DFT results

the reactant complex of the gas-phase reaction Ru(dmbd)(CO)2 + C6H5OH → RuH(OC6H5)(dmbd)(CO)2, singlet; second reactant: a molecular model of a phenolic hydroxyl; surface modeled: an oxidised carbon mask, or a resist; dmbd: 2,3-dimethylbutadiene; r2SCAN-D4//ωB97X-D3(BJ) (remark: not checked against measurements); enthalpy at 298 K relative to the separated reactants -71.0 kJ/mol
dimer-reconstructed Si(100)-(2×1) surface with each dimer atom capped by one H, etch step (*Si)2(*SiH)SiH + F2(g) → (*Si)(*SiH)SiHF + *SiF (F2 breaking the Si-Si back bond), 1.18 nm² cell; HSE06-D3(BJ)//r2SCAN+rVV10 (remark: not checked against measurements); reaction energy (from the separated reactants to the product) -6.69 eV; reaction energy (from the separated reactants to the product, at the best site found) -6.75 eV